tetragonal magnesium zinc selenide MgZnSe2 (#115), Sr at the Zn position (Sr(Zn)), atomically ordered alloy; DD-RSH-CAM; Sr–Se nearest-neighbour bond length for charge +2: 2.88 Å; Sr off-site displacement, q = +2: 1.58 Å; Sr–Se nearest-neighbour bond length for charge 0: 2.87 Å; Sr off-site displacement, q = 0: 0.01 Å
substitutional As on a Si site at the metastable C54 TiSi2(001)/N-terminated wurtzite AlN(000-1) coincidence interface, substituting on the most compressed Si site, one solute atom per 0.79 nm², matched at 4:9 surface cells, rotated by 0.1°, AlN strained by 2.5% and 1.9%, with a the shortest axis and c the longest; r2SCAN (remark: not checked against measurements; an idealized interface, with no sites tried inside the AlN; the clean interface may be only metastable); segregation energy E_seg (zero: solute substituting in bulk TiSi2, negative: bound): -0.06 eV
monoclinic hafnium dioxide (#14), Lu–Ti complex (Lu(Hf)–Ti(Hf)), charge 0, spin 1/2, about C1 symmetry, nucleus: Ti with 7 O at 1.82 to 2.24 Å, part of the defect, 2.08 Å from the atom with the most spin; HSE06 (remark: transition-metal guests' couplings missed their lab check; the orbital term is left out, and may be large); axial component of the ⁴⁷Ti hyperfine tensor, (A∥ − a_iso)/2: -0.26 MHz
Al diffusion in the Ir bulk; PBEsol (remark: the same calculation in r2SCAN missed its lab check); activation energy for migration of the Al–vacancy pair on Ir sites: 2.60 eV
AlAs (F-43m) with Te on 3.12% of the As sites (6.8×10²⁰ cm⁻³), periodic array of neutral dopants, at the undoped r2SCAN lattice, no spin-orbit coupling; HSE06 on r2SCAN geometries (remark: this method missed its lab check); height of the Fermi level above the valence band top: 2.386 eV; optical effective mass of the conduction electrons: 0.389 m_0; ω_p (unscreened): 1.56 eV
a-InGaZnO (In:Ga:Zn = 10:1:1), In atom (with a share of the trapped electrons; neighbours O at 2.12, 2.12, 2.23 and 2.23 Å; nearest metal In at 2.88 Å; 3.61 Å from the defect) at an O vacancy (charge 0; the missing O was bonded to 3 In; nearest metals In at 2.1 Å, In at 2.2 Å, In at 2.8 Å, In at 3.6 Å and In at 3.6 Å); r2SCAN (remark: a learned potential made the glass; it may ionize in a larger cell; includes a lasting rearrangement of the glass); excess s-electron population in the atomic sphere over that of the same atom in the absence of the defect: 0.12
bare bixbyite In2O3(111), etch step *OH + *OH → *O + H2O(g) (H2O forming from OH and a neighbouring OH; once the site has reacted with 2 HBr), 1.78 nm² cell; transition-state theory on rev-vdW-DF2//r2SCAN+rVV10 (remark: not checked against measurements; the initial surface may have a lower form; the products lie above the transition state); base-10 logarithm of the rate constant k (s⁻¹) for crossing the activation barrier at 25 °C: -9.0; base-10 logarithm of the rate constant k (s⁻¹) for crossing the activation barrier at 250 °C: 0.4; base-10 logarithm of the rate constant k (s⁻¹) for crossing the activation barrier at 600 °C: 5.4
hydrogen interstitial (H_i) in a-In-Hf-Zn-O with In:Hf:Zn = 3:1:2, mean over samples; HSE06 (relaxed in HSE06) + transition-state theory with r2SCAN prefactors (remark: a learned potential made the glass; the activation energy is too high, to judge by measurements on In-Ga-Zn oxides); base-10 logarithm of the defect diffusivity in cm²/s at 100 °C, Fermi energy at the conduction band edge, with trapping at charge -1: -18.6; base-10 logarithm of the defect diffusivity in cm²/s at 200 °C, Fermi energy at the conduction band edge, with trapping at charge -1: -15.0; base-10 logarithm of the defect diffusivity in cm²/s at 300 °C, Fermi energy at the conduction band edge, with trapping at charge -1: -12.7; base-10 logarithm of the defect diffusivity in cm²/s at 400 °C, Fermi energy at the conduction band edge, with trapping at charge -1: -11.0
a 5-atom Ti cluster on Rh(111), lowest form found, unreacted with the surface; RPBE (remark: the same calculation in r2SCAN+rVV10 missed its lab check; a larger cell may hold a lower, longer shape); cluster binding energy per atom vs. separated adatoms on the surface (positive = bound): -0.35 eV; formation energy per atom relative to the bulk metal: -0.75 eV; binding energy per atom relative to free atoms (positive = bound): 5.56 eV
single-layer H-MoTe2 atop a polar single layer of α-In2Se3-structured Ga2Te3, 2×2 on √3×√3 cells, rotated by 30°, the polar layer strained to fit, the polar layer's dipole towards H-MoTe2, which lies on its fourfold side; rev-vdW-DF2 (remark: not checked against measurements; rough, as the gap is nearly or fully closed); valence band edge E_v relative to the vacuum above the top surface: -4.456 eV; vacuum-aligned CBM (top-side vacuum reference): -4.406 eV
NiSi (Pnma), interstitial I, most stable site, I takes a site of Si and pushes that atom out, I next to 5 Ni and 3 Si, one Si atom moved from its own site to a site of Ni, host Ni displaced off the lattice sites; r2SCAN; I vibrational energy ħω (lowest of three modes, frozen host lattice): 18 meV; second-lowest of the three local vibrational mode energies of I (host atoms fixed): 19 meV; highest of the three localised-mode energies of iodine (frozen host): 22 meV
α-Al2O3 (R-3c), N on O's site next to Zr on Al's site, charge +1, spin 1/2, about C1 symmetry, nucleus: Al with 5 O at 1.86 to 2.00 Å and 1 N at 1.91 Å, 1.91 Å from the atom with the most spin; r2SCAN on HSE06 geometries; ²⁷Al nuclear quadrupole coupling constant (NQCC): -5.10 MHz; site spin magnetisation (Voronoi-cell integration): -0.001 electrons
clean Mo(110), band of the C-H stretch of CH bonded to two C and three Mo (mixed with the C-H stretch of CH bonded to two C, Mo and Pt; the higher in wavenumber of 2 such; one mode per cell) at the reacting site after the step Pt(MeCp)Me3 → Pt(MeCp)Me2* + Me*, cell area 1.1 nm²; PBEsol (remark: such values missed their lab check in r2SCAN+rVV10; other bonds also changed, which the equation doesn't show; the product may have lower forms); harmonic frequency: 2936 cm⁻¹
a-InGaZnO (In:Ga:Zn = 4:2:3), Zn atom (bonded to 4 O; 3.61 Å from the defect) at an O vacancy (charge +2; the missing O was bonded to 2 In, 1 Ga and 1 Zn; nearest metals In at 2.1 Å, Zn at 2.3 Å, Ga at 2.5 Å, In at 2.7 Å and In at 3.4 Å); LAK on r2SCAN geometries (remark: such values missed their lab check; a learned potential made the glass); electric quadrupole interaction constant C_Q(⁶⁷Zn): 28.8 MHz
gaseous Sn(NHMe)4, name: tetrakis(methylamido)tin; binary-encounter-Bethe (BEB) theory on G0W0 levels//ωB97X-D3(BJ) (remark: not checked against measurements); total ionisation cross section σ_ion for 10 eV electrons: 0.668 Å²; total ionisation cross section σ_ion for 12 eV electrons: 1.95 Å²; total ionisation cross section σ_ion for 15 eV electrons: 4.64 Å²; total ionisation cross section σ_ion for 20 eV electrons: 10.7 Å²; total ionisation cross section σ_ion for 30 eV electrons: 19.2 Å²; total ionisation cross section σ_ion for 50 eV electrons: 26.1 Å²
wurtzite-type AlN with zinc substituted on 16.7% and silicon on 16.7% of the cation sites, (0001) film, -1% biaxial strain, Al32Zn8Si8N48 SQS cell, homogeneous polarization switching via the h-BN-like structure; r2SCAN (remark: the same calculation in r2SCAN+rVV10 missed its lab check; real films switch at far lower fields); intrinsic switching field from the maximum slope of the energy path, forward: 48.1 MV/cm; E_c (intrinsic, max. path slope, backward): 49.1 MV/cm
five-coordinate site of GaF3(01-12), ligand transfer F* + SiCl4 → Cl* + SiFCl3, which hands Cl to a top Ga atom (originally bonded to 5 F), 2.01 nm² surface cell; ωB97M-V//r2SCAN+rVV10 (remark: r2SCAN+rVV10 missed its lab check on barriers; a more strongly bound state lies off this path); overall activation barrier including product desorption (maximum energy increase from any state to a subsequent one): 0.52 eV
a bilayer of GaSe-type GaInS2 (S-Ga-In-S from the bottom) on SnSe2 in AbC BccB stacking, sites lettered from the bottom, anions in capitals, strained to a common lattice; rev-vdW-DF2 (remark: not checked against measurements; sensitive to the choice of valence shells); energy relative to AbC AbbA stacking: 7.57 meV per unit cell; vdW gap d_vdW (atomic plane to atomic plane): 3.086 Å
layered hexagonal GaN co-doped with 12.5 cat% Li and 12.5 cat% Ta, held flat, zero external stress, random alloy modelled by one Ga36Li6Ta6N48 SQS; PBEsol (remark: not checked against measurements); a-axis length: 3.358 Å; unit-cell edge c: 4.643 Å
cubic MgO (magnesia) (#225), Sc–Ti complex (Sc(Mg)–Ti(Mg)), charge +1, spin 1, about C2v symmetry, nucleus: Sc with 6 O at 2.10 to 2.13 Å, part of the defect, 2.88 Å from the atom with the most spin; PBEsol on HSE06 geometries; site spin magnetisation (Voronoi-cell integration): 0.213 electrons
Hf0.25Zr0.75O2 in the tetragonal P42/nmc structure with Y replacing 6.25% of the cations, charge-balanced by vacancies on 1.56% of the O sites, zero external stress, random alloy modelled by one Zr23Hf7Y2O63 SQS; HSE06 on r2SCAN+rVV10 geometries (remark: not checked against measurements); offset of the highest occupied level from that of the polar Pca2_1 phase, aligned at the anions: -0.13 eV; conduction band minimum relative to that of the polar Pca21 phase (aligned at the anions): 0.68 eV
wurtzite-type Al0.67Sc0.33N(0001) capacitor with Ti-terminated TiN(111) electrodes at zero bias, 8 cation planes thick, ordered alloy with zigzag chains of the rarer cation, rock-salt TiN strained to fit the film, abrupt single-domain model, polarized from bottom to top, with one added N atom in the layer of cation plane 3 from the bottom, one per 55 Å², neutral cell, planes counted from the interface that the polarization points away from; r2SCAN+rVV10 (remark: not checked against measurements; the electrode is strained by up to 5.6%); layer-resolved out-of-plane cation–anion polar shift (cation layer 1): 0.70 Å; layer-resolved out-of-plane cation–anion polar shift (cation layer 2): 0.61 Å; layer-resolved out-of-plane cation–anion polar shift (cation layer 3): 0.54 Å; layer-resolved out-of-plane cation–anion polar shift (cation layer 4): 0.50 Å; layer-resolved out-of-plane cation–anion polar shift (cation layer 5): 0.51 Å; layer-resolved out-of-plane cation–anion polar shift (cation layer 6): 0.52 Å
clean Co(0001), ordered monolayer of the amine C10H6F17N (R-NH2 → RNH2*, R = 1H,1H,2H,2H-perfluorodecyl), molecular coverage 3.81 nm⁻², 2 per periodic cell; rev-vdW-DF2; number of gauche defects in the chains: 0 per cell; mean molecule–substrate bond count: 1 per molecule; average distance from the adsorbate's N to the surface Co atoms it is bonded to: 2.12 Å
amorphous oxide of Ga and Zn in the atomic ratio 2:1, O atom (bonded to 4 Zn at 1.93 to 2.06 Å), undefected host, quenched structure no. 7; HSE06 on r2SCAN geometries (remark: such values missed their lab check; a learned potential made the glass); ¹⁷O quadrupole coupling constant (C_Q): 1.75 MHz